Ir4RuY5 (P4/mmm), (110) surface plane, 9.6 Å slab
functional: DFT (r2SCAN)
specific surface energy: 1.55 J/m2

AlRu2Ce2 (Cmce), (010) surface plane, 9.9 Å slab
functional: SG4
remark: doubtful: it includes the strain energy of another functional's geometry
specific surface energy: 1.51 J/m2

Ti2TaSi3 (P2/m), (100) surface plane, 5.6 Å slab
functional: r2SCAN+SOC
specific surface energy: 1.76 J/m2

Rh2CaGeP (I4mm), (100) surface plane, 8.0 Å slab
functional: rVV10
remark: doubtful: it includes the strain energy of another functional's geometry
specific surface energy: 1.37 J/m2

NbCa2N3 (C2/c), (100) surface plane, 9.2 Å slab
functional: DFT (r2SCAN)
specific surface energy: 1.33 J/m2

sodium aurate (Cmcm), (100) surface plane, 9.0 Å slab
functional: SevenNet-0 (machine-learned potential)
specific surface energy: 0.18 J/m2

NbCuAl (I4mm), (110) surface, 16.2 Å film
functional: DFT-PBEsol
specific surface energy: 2.02 J/m2

PbFe2SnO6 (Pmn21), (110) surface, 8.9 Å film
functional: rMS-RPBEl
remark: not the ground state; doubtful: it includes the strain energy of another functional's geometry
specific surface energy: 0.22 J/m2

NiPdCo4 (Amm2), (110) surface plane, 5.4 Å slab
functional: EAM (force field)
specific surface energy: 2.07 J/m2

Ag6Sr2Ba (P6/mmm), (10-10) surface plane, 21.4 Å slab
functional: PET-OMat-S (machine-learned potential)
specific surface energy: 0.57 J/m2

Hf2Ni2Ga (P4/mbm), (101) surface, 11.8 Å film
functional: DFT-PBEsol
specific surface energy: 2.21 J/m2

NiCo2 (I4_1/amd), (101) surface plane, 10.3 Å slab
functional: r2SCAN+rVV10
remark: doubtful: it includes the strain energy of another functional's geometry
specific surface energy: 3.05 J/m2

ZnNbTi2 (I4/mmm), (100) surface plane, 3.9 Å slab
functional: r2SCAN+SOC
specific surface energy: 1.88 J/m2

AlZnNO (Pca2_1), (100) surface plane, 11.0 Å slab
functional: DFT (r2SCAN)
specific surface energy: 1.73 J/m2

In4Pd (P4/nbm), (001) surface plane, 5.8 Å slab
functional: DFT-PBEsol
specific surface energy: 0.54 J/m2

AlZn2Y3Mg3 (P-62m), (10-10) surface plane, 6.6 Å slab
functional: HISS
remark: doubtful: it includes the strain energy of another functional's geometry
specific surface energy: 1.33 J/m2